Calculated properties

[r²SCAN+rVV10] perovskite-phase PbHfO3, space group R3c, zero stress, pseudocubic axes with a ≤ b ≤ c (remark: not checked against measurements): mean Hf polar displacement along the a axis = 0.100 angstrom, mean polar off-centring of hafnium along the b axis = 0.100 angstrom, average polar shift of Hf in the c direction = 0.100 angstrom